DFT results

Task: estimate the r2SCAN result for NbRu (space group P4/mmm, #123) (sheared by +1.2% between the [110] and [001] axes).
Answer: DOS near EF (about ±0.2 eV) 1.134 states/eV per atom, mean Fermi speed 4.697 10⁵ m/s, E_strain 0.362 meV/atom and shear stress σs 0.588 GPa

Task: estimate the PET-OMat-S (machine-learned potential) result for HfZr5N6 (space group P-6m2).
Answer: mean atomic volume 12.1 Å3/atom

Task: estimate the GFN1-xTB (tight binding) result for Ga4P3Sb (space group Amm2, #38) (+1.5% axial strain along [100] at fixed cross-section).
Answer: E_strain 1.896 meV/atom and axial stress under uniaxial loading (tensile positive) 1.662 GPa

Task: estimate the LDA result for TiWO5 (space group Amm2, #38).
Answer: mean atomic volume 12.7 Å3/atom

Task: estimate the PBE result for Cd3ZnS4 (space group P3m1, #156) (-2.4% biaxial strain parallel to (0001)).
Answer: computed direct gap Eg,dir 1.271 eV

Task: estimate the r2SCAN result for Hf2NbO6 (space group P-3m1, #164) (-3% biaxial strain parallel to (0001)).
Answer: ε⊥ (normal to the (0001) plane) 3.994 %

Task: estimate the r2SCAN result for tantalum digermanide (TaGe2) (space group I4/mmm, #139) (+3% axial strain in the [100] direction) (remark: without LO-TO splitting).
Answer: highest phonon wavenumber at q = 0 (without LO–TO splitting) 226 cm^-1

Q: What does PBE+D3(BJ) give for In2Ga2SSe3 (space group P3m1)?
A: The elastic tensor component C13 is 10.88 GPa, the elastic tensor component C33 is 37.49 GPa and the elastic tensor component C44 is 8.85 GPa.